Computed values

Compound	System	Theory	Transition level above valence band (0/-2) [eV]
hexagonal lanthanum(III) oxide	nearest-neighbor H_i–N_O pair	PBE0	4.49